Q: What does r²SCAN+rVV10 give for Y5Mn2Te2 (space group Cmcm)?
A: The net spin moment is 0.0 Bohr magnetons per atom.

Task: estimate the DFT (r2SCAN) result for NbRh3Al2 (space group P4/mmm).
Answer: elastic shear modulus 120 GPa, Young's modulus 306 GPa, Poisson's ratio σ 0.27, density 9.00 g/cm3, B 225 GPa and universal anisotropy 0.10

Q: What does DFT (r2SCAN) give for Cm2WN4 (space group Fddd)?
A: The total magnetic moment is 0.00 μB per formula unit.

Task: estimate the DFT (r2SCAN) result for Y2PtAl6Si4 (space group R-3m).
Answer: bare plasma frequency ωpl 3.94 eV, RMS Fermi velocity 7.35 ×10⁵ m/s, electrical resistivity times electron MFP 24.5 ×10⁻¹⁶ Ω m², min. plasma freq. 1.91 eV, largest intraband plasma frequency 4.63 eV and best-axis ρλ 17.9 ×10⁻¹⁶ Ω m²

Task: estimate the r²SCAN+rVV10 result for Ta2VSe6 (space group C2/m).
Answer: Ta–Se nearest-neighbor distance 2.44 Å and V–Se nearest-neighbor distance 2.57 Å

Task: estimate the r²SCAN+rVV10 result for C14H10BrF3O4 (space group P-1).
Answer: effective mass of electrons along the crystallographic a axis 10 m_0

Task: estimate the hybrid DFT (HSE06) result for CaBeCl4 (space group I41/amd).
Answer: calculated energy gap 7.5 eV

Q: What does DFT (r2SCAN) give for LaYGa2 (space group Amm2)?
A: The ρλ product along the least favorable axis is 31.3 ×10⁻¹⁶ Ω m².

Q: What does DFT (r2SCAN) give for La4As3O4 (space group Amm2)?
A: The E_form is -2.8 eV/atom.

Q: What does DFT (r2SCAN) give for Cs3NaGe4 (space group Cmcm)?
A: The Vzz at the Na nucleus is -2.05 ×10²¹ V/m², the sodium electric field gradient (EFG) asymmetry parameter is 0.09, the unsigned quadrupole coupling constant (QCC) of Na is 5.15 MHz and the Na NQR frequency ν_NQR (highest line) is 2.58 MHz.

Task: estimate the DFT (r2SCAN) result for Co4NiRhIr2 (space group P4/mmm).
Answer: V/N 12 Å^3/atom

Q: What does DFT (r2SCAN) give for HfTiIr2As2 (space group Pm)?
A: The Hf 5d orbital occupancy per atom is 3.0, the centre of gravity of the occupied Hf 5d states with respect to the top of the valence band is -2.76 eV, the Ti 3d orbital occupancy per atom is 2.8, the centre of gravity of the occupied Ti 3d states with respect to the top of the valence band is -1.92 eV, the Ir 5d orbital occupancy per atom is 8.0 and the centre of gravity of the occupied Ir 5d states with respect to the top of the valence band is -3.09 eV.

Q: What does DFT (r2SCAN) give for Y8Ge5S (space group I-4)?
A: The ρλ product along the least favorable axis is 45.6 ×10⁻¹⁶ Ω m² and the charge-current spin polarization Pj is 89 %.

Q: What does DFT (r2SCAN) give for La3MgCo (space group Pm-3m)?
A: The Vzz at the La nucleus is 11.2 ×10²¹ V/m², the lanthanum electric field gradient (EFG) asymmetry parameter is 0.00, the unsigned quadrupole coupling constant (QCC) of La is 55.7 MHz, the La NQR frequency ν_NQR (highest line) is 11.9 MHz, the Vzz at the Mg nucleus is 0.00 ×10²¹ V/m² and the Vzz at the Co nucleus is 0.00 ×10²¹ V/m².

Task: estimate the r²SCAN shifted to the HSE06 gap result for Tl2PbRuF8 (space group P2/m).
Answer: calculated optical absorption onset relative to Eg 1.06 eV, threshold energy for direct absorption of 10 per micrometer 3.62 eV, α_dir(589 nm) 0.00 per μm and ideal PCE at 0.5 μm absorber thickness (direct transitions only) 3.8 %

Q: What does DFT (r2SCAN) give for Ca2MgCu3 (space group R-3m)?
A: The Mg–Cu nearest-neighbor distance is 2.71 Å and the Ca–Cu nearest-neighbor distance is 3.19 Å.

Task: estimate the DFT (r2SCAN) result for Sr2AgZn3Sn4 (space group P-4m2).
Answer: E_form -0.4 eV/atom

Q: What does DFT (r2SCAN) give for Y3Mg3IrCuZn (space group P-6)?
A: The bulk modulus B is 66 GPa.

Q: What does DFT (r2SCAN) give for Ni2TeSe (space group Cm)?
A: The absorptive part of the interband relative permittivity at 3 eV is 4.0 and the absorptive part of the interband relative permittivity at 5 eV is 6.4.

Q: What does DFT (r2SCAN) give for Zr2Pd2In (space group P4/mbm)?
A: The average Bader volume of Zr is 14.5 Å^3, the average Bader volume of Pd is 22.1 Å^3 and the average Bader volume of In is 23.4 Å^3.

Task: estimate the r²SCAN+U result for NaLaNiWO6 (space group P21/m).
Answer: m*h,∥c 2.4 m_0, hole effective mass along [010] 7.0 m_0 and effective mass of holes in the a direction 14 m_0

Q: What does r²SCAN+U+rVV10 give for Fe2ScCl8 (space group Cm)?
A: The effective density of states for holes at T = 300 K is 7.7e+20 cm⁻³, the splitting between the top valence band and the next same-spin band is 0.80 eV and the energy separation between the spin-up and spin-down valence-band maxima is 0.49 eV.

Q: What does DFT (r2SCAN) give for Sc6BBi2 (space group Fm-3m)?
A: The bare plasma frequency ωpl is 2.06 eV, the RMS Fermi velocity is 2.17 ×10⁵ m/s, the electrical resistivity times electron MFP is 31.9 ×10⁻¹⁶ Ω m² and the charge-current spin polarization Pj is -8 %.

Task: estimate the DFT (r2SCAN) result for Li4CrPu3S8 (space group R-3m).
Answer: V/N 20 Å^3/atom